InGaSbAs (P3m1) by PBEsol => electronic DOS in a window of about ±0.2 eV centered on the Fermi energy 0.110 states/eV per atom
tetragonal LaC2 (I4/mmm), (110) surface, 8.4 Å film by PBE => electronic DOS in a window of about ±0.2 eV centered on the Fermi energy 0.343 states/eV per atom
rock-salt germanium carbide (0 0 1) surface (Fm-3m), 15.2 Å thick layer by r2SCAN+D3(BJ) => electronic DOS in a window of about ±0.2 eV centered on the Fermi energy 0.377 states/eV per atom
rutile-type rhodium dioxide (0 0 1) surface, 7.7 Å thick layer by r2SCAN => electronic DOS in a window of about ±0.2 eV centered on the Fermi energy 0.816 states/eV per atom
Co2Pt3Ni (C2/m) by PBEsol => electronic DOS in a window of about ±0.2 eV centered on the Fermi energy 1.094 states/eV per atom, spin polarization near the Fermi level -63.78 %, highest spin moment of any atom 1.865 μB
CoFe (11-20) surface (P-6m2), 5.0 Å thick layer by PBE => electronic DOS in a window of about ±0.2 eV centered on the Fermi energy 1.081 states/eV per atom, highest spin moment of any atom 2.872 μB
VW2 (0 0 1) surface (Fmmm), 19.5 Å thick layer by PBEsol => electronic DOS in a window of about ±0.2 eV centered on the Fermi energy 0.638 states/eV per atom
RuIr, (0001) film, thickness ≈ 9 Å, indexed as {0001} in the underlying hexagonal cell, Rh substituted for the outermost Ir by PBE => electronic DOS in a window of about ±0.2 eV centered on the Fermi energy 1.213 states/eV per atom
nickel germanide, (001) film, with a thickness of about 12 Å by r2SCAN => electronic DOS in a window of about ±0.2 eV centered on the Fermi energy 0.423 states/eV per atom
PdIr (10-11) surface (R-3m), 7.1 Å thick layer by RPBE => electronic DOS in a window of about ±0.2 eV centered on the Fermi energy 1.327 states/eV per atom
L12-ordered Au3Cu (1 1 1) surface, 11.5 Å thick layer by r2SCAN (remark: doubtful) => electronic DOS in a window of about ±0.2 eV centered on the Fermi energy 0.410 states/eV per atom
Ti, (10-10) film, about 13 Å thick, with Al for the outermost Ti by LDA => electronic DOS in a window of about ±0.2 eV centered on the Fermi energy 1.008 states/eV per atom
CoPdGe (1 0 0) surface (P4/nmm), 5.4 Å thick layer by optB88-vdW => electronic DOS in a window of about ±0.2 eV centered on the Fermi energy 1.041 states/eV per atom, spin polarization near the Fermi level -57.77 %, highest spin moment of any atom 0.926 μB
PdNiSi2 (0 0 1) surface (P2_1), 13.9 Å thick layer by PBE => electronic DOS in a window of about ±0.2 eV centered on the Fermi energy 0.406 states/eV per atom
AlB2-type vanadium diboride (11-20) surface, 7.5 Å thick layer by MS2 => electronic DOS in a window of about ±0.2 eV centered on the Fermi energy 0.334 states/eV per atom
tungsten, (111) film, ca. 7 Å thick, outermost tungsten exchanged for iron by LDA => electronic DOS in a window of about ±0.2 eV centered on the Fermi energy 1.093 states/eV per atom, spin polarization near the Fermi level -17.49 %, highest spin moment of any atom 2.112 μB
ZrHfC2 (10-10) surface (R-3m), 4.7 Å thick layer by LDA => electronic DOS in a window of about ±0.2 eV centered on the Fermi energy 0.905 states/eV per atom
NiCu2 (0 1 0) surface (Immm), 9.0 Å thick layer by PBE (remark: doubtful) => electronic DOS in a window of about ±0.2 eV centered on the Fermi energy 0.784 states/eV per atom
Fe3Ga, (110) film, ca. 8 Å thick, outermost iron exchanged for ruthenium by PBE => electronic DOS in a window of about ±0.2 eV centered on the Fermi energy 0.986 states/eV per atom, spin polarization near the Fermi level -1.09 %, highest spin moment of any atom 2.274 μB
TaSnSe4 (P2/m), sheet, number of layers: 1 by optB86b-vdW => electronic DOS in a window of about ±0.2 eV centered on the Fermi energy 0.428 states/eV per atom
PtTe (R-3m), sheet, 2 layers by LDA => electronic DOS in a window of about ±0.2 eV centered on the Fermi energy 0.474 states/eV per atom
AlCu (R-3m), (11-20) surface, 5.5 Å film by PBEsol (remark: doubtful) => electronic DOS in a window of about ±0.2 eV centered on the Fermi energy 0.437 states/eV per atom
HfOs2 (P63/mmc), (10-10) surface, 9.0 Å film by PBE => electronic DOS in a window of about ±0.2 eV centered on the Fermi energy 1.138 states/eV per atom
Ta2PdSe6 (C2/m) by rev-vdW-DF2 => electronic DOS in a window of about ±0.2 eV centered on the Fermi energy 0.158 states/eV per atom
TiMo (1 0 0) surface (Cmmm), 4.8 Å thick layer by PBE => electronic DOS in a window of about ±0.2 eV centered on the Fermi energy 1.381 states/eV per atom
NaSn2 (Fmmm), (100) surface, 4.7 Å film by PBE (remark: doubtful) => electronic DOS in a window of about ±0.2 eV centered on the Fermi energy 0.479 states/eV per atom
Pd2Au (Cmcm) by WC => electronic DOS in a window of about ±0.2 eV centered on the Fermi energy 1.243 states/eV per atom
L12 MnNi3 (1 1 1) surface, 8.2 Å thick layer by PBE => electronic DOS in a window of about ±0.2 eV centered on the Fermi energy 1.083 states/eV per atom, spin polarization near the Fermi level -23.62 %, highest spin moment of any atom 3.534 μB
Mg3Sc (1 1 1) surface (Pm-3m), 7.8 Å thick layer by WC => electronic DOS in a window of about ±0.2 eV centered on the Fermi energy 1.000 states/eV per atom
1T-palladium ditelluride (10-10) surface, 17.5 Å thick layer by PBEsol => electronic DOS in a window of about ±0.2 eV centered on the Fermi energy 0.450 states/eV per atom
WC-type niobium nitride (11-20) surface, 10.3 Å thick layer by PBE => electronic DOS in a window of about ±0.2 eV centered on the Fermi energy 0.454 states/eV per atom
HfTiN (0 1 0) surface (Cmmm), 7.5 Å thick layer by PBE => electronic DOS in a window of about ±0.2 eV centered on the Fermi energy 0.958 states/eV per atom